compound, symmetry, case, functional, remark, result
Si₂CGe, "Pmm2, No. 25", "Sn_Si center (site 6 of 6), 1 in 24", GFN1-xTB (tight binding), -, N(E) within ~0.4 eV of EF 0.076 states/eV per atom
Ta2WAl, P4/mmm, "Zn substituting for Al, 1 in 8", hybrid DFT (HSE06), -, N(E) within ~0.4 eV of EF 0.418 states/eV per atom
TiVO₄ (titanium vanadium oxide), "Pmc2₁, No. 26", "neutral Va_O center (next to 2 Ti and 1 V), 24-atom cell", DFT (PBEsol), -, N(E) within ~0.4 eV of EF 0.306 states/eV per atom; electron spin polarization in an energy window around EF 50.36 %; cell spin magnetic moment 3.96 Bohr magnetons; largest on-site spin moment 1.009 Bohr magnetons
Sr2Zn4AlSn3, C222, "In substituting for Zn (site 2 of 3), 1 in 12", vdW-DF, -, N(E) within ~0.4 eV of EF 0.246 states/eV per atom
TaW₄Ge₂Si₈, "I4/mmm, No. 139", -, r²SCAN+rVV10+SOC, -, N(E) within ~0.4 eV of EF 0.170 states/eV per atom
FeRhCoGa intermetallic, "F-43m, No. 216", -, DFT (r2SCAN), "doubtful: the average over energy may be far from the value at the Fermi level itself, and can even change the other way", N(E) within ~0.4 eV of EF 0.233 states/eV per atom; electron spin polarization in an energy window around EF 46.99 %
Co8Si, I4/mmm, "Fe substituting for Co (next to 11 Co and 1 Si), 1 in 24", r²SCAN+rVV10, -, N(E) within ~0.4 eV of EF 0.762 states/eV per atom; electron spin polarization in an energy window around EF -62.11 %; cell spin magnetic moment 42.74 Bohr magnetons; largest on-site spin moment 2.860 Bohr magnetons
SrZrCu10, Pmmm, -, hybrid DFT (HSE06), -, N(E) within ~0.4 eV of EF 0.408 states/eV per atom
Au₇AgIn₂Sn₂ intermetallic, "C2/m, No. 12", -, DFT (r2SCAN), -, N(E) within ~0.4 eV of EF 0.357 states/eV per atom
PdCuAl2, P4/mmm, "neutral Cu vacancy, 32-atom cell", optB88-vdW, -, N(E) within ~0.4 eV of EF 0.219 states/eV per atom
Pa₃P₄ (protactinium phosphide), "I-43d, No. 220", "As_P center, 1 in 16", DFT (PBEsol), -, N(E) within ~0.4 eV of EF 1.310 states/eV per atom
W₂CoRh intermetallic, "P1, No. 1", -, DFT (PBEsol), -, N(E) within ~0.4 eV of EF 0.817 states/eV per atom
Sr₁₄CaMg intermetallic, "P4/mmm, No. 123", "neutral Ca_Sr center (site 3 of 5), 32-atom cell", DFT (r2SCAN), -, N(E) within ~0.4 eV of EF 1.197 states/eV per atom
LaCoIr intermetallic, "Imma, No. 74", -, OFR2, -, N(E) within ~0.4 eV of EF 1.156 states/eV per atom
Pd₃NiCu₂ intermetallic, "P4/mmm, No. 123", "neutral v_Pd center (next to 4 Cu and 4 Ni), 24-atom cell", DFT (PBEsol), -, N(E) within ~0.4 eV of EF 1.104 states/eV per atom; electron spin polarization in an energy window around EF -38.93 %; cell spin magnetic moment 5.033 Bohr magnetons; largest on-site spin moment 0.903 Bohr magnetons
LaRh2PtB, P4/mmm, -, optB88-vdW, -, N(E) within ~0.4 eV of EF 0.244 states/eV per atom
W₂N₃ (ditungsten trinitride), -, "O_N center (3-fold site) in a sheet, 1 in 21", hybrid DFT (HSE06), -, N(E) within ~0.4 eV of EF 0.214 states/eV per atom
ordered MoAs₀.₇₅P₀.₂₅, "Pm, No. 6", "Sb_As center (site 1 of 3), 1 in 12", HSEsol, -, N(E) within ~0.4 eV of EF 0.402 states/eV per atom
MnCo₂In intermetallic, "Fm-3m, No. 225", -, DFT (r2SCAN), -, N(E) within ~0.4 eV of EF 0.870 states/eV per atom; electron spin polarization in an energy window around EF -47.36 %; largest on-site spin moment 3.504 Bohr magnetons
Ti₄Ir₂Co intermetallic, "R-3m, No. 166", -, HSE03, -, N(E) within ~0.4 eV of EF 0.537 states/eV per atom; electron spin polarization in an energy window around EF 21.88 %; largest on-site spin moment 1.822 Bohr magnetons
Nb₄Mo₂SiGe₃, "Amm2, No. 38", -, SCAN, -, N(E) within ~0.4 eV of EF 0.590 states/eV per atom
TiCo₂Al₃ intermetallic, "P4/mmm, No. 123", "Pb_Al center (8-fold site), 1 in 12", DFT (PBEsol), -, N(E) within ~0.4 eV of EF 0.687 states/eV per atom
Ti₃Se₅ (titanium selenide), "P-1, No. 2", "P_Se center (site 3 of 5), 1 in 20", DFT (r2SCAN), -, N(E) within ~0.4 eV of EF 0.572 states/eV per atom
Hf5ZrTi2N4, P1, "B substituting for N (next to 3 Hf, 2 Ti and 1 Zr), 1 in 12", r²SCAN+D3(BJ), -, N(E) within ~0.4 eV of EF 0.425 states/eV per atom